| Compound | Symmetry | Theory | Shear modulus (Hill average) [GPa] | Young's modulus (Hill average) [GPa] | Elastic constant C11 [GPa] | Elastic constant C12 [GPa] | Elastic constant C13 [GPa] | Elastic constant C33 [GPa] |
|---|---|---|---|---|---|---|---|---|
| CaMg2H6 | P4/mmm | PET-OMAD-S (machine-learned potential) | 23.57 | 60.00 | 86.31 | 4.99 | 31.01 | 98.28 |